BiSbS2F2 (P21, monoclinic); r²SCAN+D4; formation energy -1.3 eV/atom
AlFeY (R-3m, rhombohedral); r2SCAN meta-GGA; volume 18 Å³/atom
yttrium oxysulfide (Pnma, orthorhombic); r2SCAN meta-GGA; formation energy -3.4 eV/atom
Ir5TaP (P4/mmm, tetragonal); r2SCAN meta-GGA; magnetic moment 0.0 μB/atom